When a (100) slab of PuMn₂Si₂ (plutonium manganese silicide) in I4/mmm (film 5.7 angstroms in thickness) is calculated with LDA, the net magnetic moment is 1.7 μB/atom.

We ran HSE06 on CoPd2 in C2/m and found that its net magnetic moment is 0.9 μB/atom.

We ran MS0 on a (010) slab of FeAuSb₄ (iron gold antimonide) in P2₁/c (film 12.8 angstroms in thickness) and found that its net magnetic moment is 0.1 μB/atom.

When a (010) slab of Fe₂Zr₃Si₄ (iron zirconium silicide) in C2/m (film 5.8 angstroms in thickness) is calculated with LDA, the net magnetic moment is 0.4 μB/atom.

When Co₃Zn intermetallic in R-3m is calculated with HSEsol, the net magnetic moment is 1.4 μB/atom.

When the (110) surface of MnFeAl in P4/nmm (7.9 Å film) is calculated with PBEsol, the net magnetic moment is 0.6 μB/atom.

When the (11-20) surface of GdCuO2 in R-3m (5.4 Å film) is calculated with PBEsol, the net magnetic moment is 1.8 μB/atom.

When a (101) slab of Co₂Pt₃Cu intermetallic in P4/mmm (film 5.2 angstroms in thickness) is calculated with HSE06, the net magnetic moment is 1.0 μB/atom.

We ran PBEsol on BaSr₃V₂O₈ (barium strontium vanadium oxide) in Amm2 and found that its net magnetic moment is 0.1 μB/atom.

When Fe₂Co₄CGe₂(101) surface in I4/mmm (film 4.1 angstroms in thickness) is calculated with r2SCAN, the net magnetic moment is 1.1 μB/atom.

We ran HSE06 on a (10-10) slab of CoPtF₆ (cobalt platinum fluoride) in R-3 (film 4.3 angstroms in thickness) and found that its net magnetic moment is 0.5 μB/atom.

We ran optB88-vdW on the (010) surface of BaCuCrTe3 in P21/m (6.3 Å film) and found that its net magnetic moment is 0.5 μB/atom.

We ran r2SCAN on the (10-10) surface of Sc2Fe3Al in P63/mmc (8.6 Å film) and found that its net magnetic moment is 1.0 μB/atom.

When Rh2AgAuP4O16 in C2/m is calculated with PBEsol, the net magnetic moment is 0.0 μB/atom.

We ran rVV10 on monoclinic VTe2 in C2/m and found that its net magnetic moment is 0.0 μB/atom.

When a (001) slab of CaCrO₃ (calcium chromium oxide) in Pnma (film 5.2 angstroms in thickness) is calculated with r2SCAN (remark: not the ground state), the net magnetic moment is 0.4 μB/atom.

We ran r2SCAN on a (001) slab of Fe₂Pt₂Ni₅ intermetallic in C2/m (film 12.5 angstroms in thickness) and found that its net magnetic moment is 1.2 μB/atom.

We ran rVV10 on a free-standing 2D crystal of CrGaSe₃ (chromium gallium selenide) in P2₁/m (number of layers: 2) and found that its net magnetic moment is 0.6 μB/atom.

When a (100) slab of BaMn₂Bi₂ intermetallic in I4/mmm (film 6.8 angstroms in thickness) is calculated with r2SCAN (remark: not the ground state), the net magnetic moment is 1.5 μB/atom.

We ran WC on orthorhombic La₂CoO₄ in Cmce and found that its net magnetic moment is 0.3 μB/atom.

We ran HSE06 on Sc₃Ir₂Co intermetallic in P-3m1 and found that its net magnetic moment is 0.1 μB/atom.

We ran r2SCAN on a (110) slab of Ti₄NiZn intermetallic in P4/mmm (film 6.3 angstroms in thickness) and found that its net magnetic moment is 0.5 μB/atom.

We ran HSE06 on the (101) surface of Fe3Co2Pd in P4/mmm (10.4 Å film) and found that its net magnetic moment is 2.3 μB/atom.

We ran HSE06 on a (100)-oriented film of IrNi₄ intermetallic (parent-cubic {310} orientation, thickness of about 8 Å, with replacement of the outermost nickel by platinum) and found that its net magnetic moment is 0.9 μB/atom.

When the (100) surface of YVO3 in Pnma (8.4 Å film) is calculated with HSE06, the net magnetic moment is 0.4 μB/atom.

We ran r2SCAN on VNbO₄ (vanadium niobium oxide) in Cmm2 and found that its net magnetic moment is 0.3 μB/atom.

When a (110) slab of HfV₂O₆ (hafnium vanadium oxide) in C2/m (film 6.5 angstroms in thickness) is calculated with r2SCAN, the net magnetic moment is 0.2 μB/atom.

We ran r2SCAN on a (001)-oriented film of TiPdP (titanium palladium phosphide) (thickness ≈ 11 Å, indices referred to the ordered cell, V substituted for the outermost Ti) and found that its net magnetic moment is 0.4 μB/atom.

We ran MS0 on UAu₂Al₂ intermetallic in Cmme (remark: not the ground state) and found that its net magnetic moment is 0.6 μB/atom.

We ran PBEsol on LiCrCoIO₆ in R3 and found that its net magnetic moment is 0.3 μB/atom.

When a (11-20) slab of SrCoNi₂ intermetallic in R-3m (film 4.0 angstroms in thickness) is calculated with mBEEF, the net magnetic moment is 0.8 μB/atom.

We ran HSEsol on a (11-20) slab of RbNiBr₃ (rubidium nickel bromide) in P6₃/mmc (film 10.9 angstroms in thickness) (remark: not the ground state) and found that its net magnetic moment is 0.4 μB/atom.